First-principles data

reaction MoH2Cp2* → MoH2(cyclo[CCHCHCHCH])(Cp)* + H* on Mo(321) precovered with 6.6 CO per nm², cell cross-section 1.67 nm^2; r2SCAN+rVV10//rev-vdW-DF2 (remark: the same calculation in rev-vdW-DF2 missed its lab check on clean surfaces' barriers; the barrier may be too low, as DFT didn't follow the whole path; DFT didn't follow the whole path); Ea,app (from the gas-phase reactant): -3.25 eV
reaction N2H4* → 2 NH2* on Ru(0001) precovered with 1.3 dmbd per nm², 1.59 nm² cell, dmbd: 2,3-dimethylbutadiene; rev-vdW-DF2 (remark: this method missed its lab check on clean surfaces' barriers; any barrier to entering the layer is left out); Ea,app (from the gas-phase reactant): -1.10 eV
the reaction Rh(CH2CHCHCH2)(Cp)* → Rh(CH2CHCHCH2)* + (Cp)* on Rh(111) precovered with 7.6 CO per nm², 1.57 nm² cell; r2SCAN+rVV10//rev-vdW-DF2 (remark: the same calculation in rev-vdW-DF2 missed its lab check on clean surfaces' barriers; the slab's lower magnetic state isn't used); Ea,app (from the gas-phase reactant): -3.02 eV; change in transition-state energy from the clean surface, with both energies relative to the gas: 0.26 eV
N2H4(a) → NH2NH(a) + H(a) on Ir(211) precovered with 1.6 hexafluoroacetylacetonato ligands/nm², 1.82 nm² cell, hfac: hexafluoroacetylacetonate; RPBE//rev-vdW-DF2 (remark: any barrier to entering the layer is left out); Ea,app (from the gas-phase reactant): -0.90 eV